{"compound": "Fe5Pt6Ga", "space_group": "Immm", "method": "r2SCAN", "magnetic moment [μB/atom]": 1.51}
{"compound": "Cu2AsCl6", "space_group": "C2/c", "method": "r2SCAN+U+rVV10", "magnetic moment [μB/atom]": 0.11}
{"compound": "FrMo2O6", "space_group": "Fd-3m", "method": "r2SCAN+U", "magnetic moment [μB/atom]": 0.11}
{"compound": "La2RuAl", "space_group": "Cm", "method": "r2SCAN", "magnetic moment [μB/atom]": 0.13}
{"compound": "Ti3NbFe4", "space_group": "P4/mmm", "method": "r2SCAN", "magnetic moment [μB/atom]": 0.32}
{"compound": "La6HfO12", "space_group": "R-3", "method": "r2SCAN", "magnetic moment [μB/atom]": 0.11}
{"compound": "FeCoP6", "space_group": "C2/m", "method": "r2SCAN", "magnetic moment [μB/atom]": 0.00}
{"compound": "Co3NiAs12", "space_group": "R-3", "method": "r2SCAN", "magnetic moment [μB/atom]": 0.04}
{"compound": "Co2NiGe", "space_group": "I4/mmm", "method": "r2SCAN", "magnetic moment [μB/atom]": 0.89}
{"compound": "NiVSe4", "space_group": "Cm", "method": "r2SCAN+rVV10", "magnetic moment [μB/atom]": 0.21}
{"compound": "Co6RhPt", "space_group": "P4/mmm", "method": "r2SCAN", "magnetic moment [μB/atom]": 1.66}
{"compound": "Y4Co3In16", "space_group": "P4/mmm", "method": "r2SCAN", "magnetic moment [μB/atom]": 0.00}
{"compound": "Cs2Mn3InF12", "space_group": "R-3m", "method": "r2SCAN+U", "magnetic moment [μB/atom]": 0.00}
{"compound": "Ni2RhGe", "space_group": "P4/mmm", "method": "r2SCAN", "magnetic moment [μB/atom]": 0.24}
{"compound": "Sc4ZnC2S", "space_group": "P-6m2", "method": "r2SCAN", "magnetic moment [μB/atom]": 0.00}
{"compound": "PdAuO2", "space_group": "P63/mmc", "method": "r2SCAN", "magnetic moment [μB/atom]": 0.00}